DFT results

Task: estimate the r2SCAN result for CuMnZr4 in #124.
Answer: site magnetic moment (max.) 3.07 μB, saturation magnetisation μ_0M_s 0.00 T, absolute DOS spin polarization at EF 0.00 % and energy of the lowest non-ferromagnetic order relative to the ferromagnetic state -116 meV per magnetic atom

Task: estimate the r2SCAN+U result for AgFeSe2O8 in #12.
Answer: site magnetic moment (max.) 4.01 μB, saturation magnetisation μ_0M_s 0.00 T and energy of the lowest non-ferromagnetic order relative to the ferromagnetic state -8 meV per magnetic atom

Q: What does r2SCAN give for TiCrO4 in #65?
A: The site magnetic moment (max.) is 1.84 μB, the saturation magnetisation μ_0M_s is 0.39 T, the absolute DOS spin polarization at EF is 100 % and the energy of the lowest non-ferromagnetic order relative to the ferromagnetic state is 24 meV per magnetic atom.

Q: What does r2SCAN give for Al16Co7Zr6 in #225?
A: The site magnetic moment (max.) is 0.84 μB, the saturation magnetisation μ_0M_s is 0.20 T and the absolute DOS spin polarization at EF is 36 %.

Task: estimate the HSE06 result for In2FeLi3O6 in #70.
Answer: site magnetic moment (max.) 4.07 μB, saturation magnetisation μ_0M_s 0.00 T and energy of the lowest non-ferromagnetic order relative to the ferromagnetic state -8 meV per magnetic atom

Task: estimate the r2SCAN result for Nb4Fe4Si7 in I4/mmm.
Answer: site magnetic moment (max.) 1.62 μB, saturation magnetisation μ_0M_s 0.00 T, absolute DOS spin polarization at EF 0.00 % and energy of the lowest non-ferromagnetic order relative to the ferromagnetic state -23 meV per magnetic atom

Task: estimate the HSE06 result for wolframite-type manganese(II) molybdate.
Answer: site magnetic moment (max.) 4.15 μB, saturation magnetisation μ_0M_s 0.00 T and energy of the lowest non-ferromagnetic order relative to the ferromagnetic state -13 meV per magnetic atom

Task: estimate the HSE06 result for ludwigite-type Cu2FeO5B.
Answer: site magnetic moment (max.) 4.05 μB, saturation magnetisation μ_0M_s 0.00 T and energy of the lowest non-ferromagnetic order relative to the ferromagnetic state -29 meV per magnetic atom

Q: What does r2SCAN give for Mg3CuO4 in #139 (remark: the magnetic order is undecided)?
A: The site magnetic moment (max.) is 0.65 μB, the saturation magnetisation μ_0M_s is 0.16 T and the energy of the lowest non-ferromagnetic order relative to the ferromagnetic state is 1 meV per magnetic atom.

Q: What does r2SCAN give for C14 Zn2Ti?
A: The site magnetic moment (max.) is 1.09 μB, the saturation magnetisation μ_0M_s is 0.36 T, the absolute DOS spin polarization at EF is 5 % and the energy of the lowest non-ferromagnetic order relative to the ferromagnetic state is 51 meV per magnetic atom.

Q: What does revTPSS give for B2 BeCo?
A: The site magnetic moment (max.) is 0.36 μB, the saturation magnetisation μ_0M_s is 0.24 T, the absolute DOS spin polarization at EF is 58 % and the energy of the lowest non-ferromagnetic order relative to the ferromagnetic state is 9 meV per magnetic atom.

Q: What does r2SCAN give for Ir3Fe2 in #139?
A: The site magnetic moment (max.) is 3.08 μB, the saturation magnetisation μ_0M_s is 0.00 T, the absolute DOS spin polarization at EF is 0.00 % and the energy of the lowest non-ferromagnetic order relative to the ferromagnetic state is -187 meV per magnetic atom.